| formula | case | functional | remark | result |
|---|---|---|---|---|
| otherwise Cl-terminated Ge(001)-(2×1) | reaction B2H6(g) → BH3* + BH3(g) (dissociative adsorption) at the two atoms of one dimer (bare Ge and bare Ge), cell cross-section 2.56 nm² parallel to the surface | r2SCAN+rVV10 | the saddle covers only part of the step | d(B–Ge) at the TS (bond formed) 2.32 Å; R(B-B) in the transition-state geometry, bond broken 1.94 Å; R(B-H) in the transition-state geometry, shorter of the two bonds broken 1.36 Å; TS bond length of the longer of the two B–H bonds that are cleaved 1.97 Å; lower limit of the transition-state imaginary frequency 261 cm-1 |
| otherwise H-terminated Si(001)-(2×1) | reaction BH3(g) → BH2* + H* (dissociative adsorption; BH2 goes to the Ge atom and H to the Si atom) at the two atoms of one dimer (bare Si and bare Ge), cell cross-section 2.36 nm² parallel to the surface | r2SCAN+rVV10 | - | d(B–Ge) at the TS (bond formed) 2.03 Å; d(H–Si) at the TS (bond formed) 1.52 Å; TS bond length of the B–H bond that is cleaved 1.86 Å; lower limit of the transition-state imaginary frequency 353 cm-1 |